First-principles data

We ran r2SCAN on Ba-substituted polar orthorhombic Hf₀.₅Zr₀.₅O₂ with Ba on 6.25% of cation sites and 3.12% of the O sites vacant to compensate it (lattice-matched to the polar phase's (111) plane under 0% biaxial strain, own minimum-energy orientation, cation disorder from a single Hf₁₅Zr₁₅Ba₂O₆₂ SQS) (remark: not checked against measurements) and found that its film energy relative to the polar orthorhombic phase (Pca2_1) film is 0.0 meV per formula unit.
We ran PBEsol on Gd-substituted polar orthorhombic HfO₂ with Gd on 6.25% of cation sites and 1.56% of the O sites vacant to compensate it (lattice-matched to the polar phase's (001) plane under +3% biaxial strain, own minimum-energy orientation, cation disorder from a single Hf₃₀Gd₂O₆₃ SQS) (remark: not checked against measurements) and found that its film energy relative to the polar orthorhombic phase (Pca2_1) film is -24.7 meV per formula unit.